DFT results

| Formula | Symmetry | System | Functional | Result |
|---|---|---|---|---|
| LaMn2GeSi | #107 | - | MS-PBEl | net spin moment 0.86 μB/atom |
| BaHgAsF | #129 | - | MS0 | atomic volume 23.3 A^3/atom |
| YLuTa2N4O2 | Fmm2 | on the lattice of LaLuTa2N4O2 | DFT-r2SCAN | strong-absorption onset (α = 10 μm⁻¹) 2.105 eV; power reflection coefficient at 589 nm 32.15 %; real part of the complex refractive index at 589 nm 3.553; 589 nm extinction coefficient 0.468; real part of the complex refractive index at 193 nm 2.063; 193 nm extinction coefficient 1.508 |
| Ag7Cu | C2/m | - | SevenNet-0 (machine-learned potential) | lowest Γ-point phonon frequency excluding acoustic modes (imaginary reported as negative) 45.80 cm⁻¹ |
| Al2SnI6 | #146 | - | HSE06+D3 | computed Eg 2.79 eV |
| Y4AuHg | P4/mmm | - | DFT-r2SCAN | K0 58 GPa |
| Ba2PbBi2 | #36 | - | mTASK | reciprocal of the direction-averaged inverse hole effective mass 0.324 mₑ |
| carbonyl sulfide (COS) | #160 | +2% equibiaxial strain in (10-10) | rev-vdW-DF2 | mean in-plane normal stress in the tension-positive convention 0.366 GPa |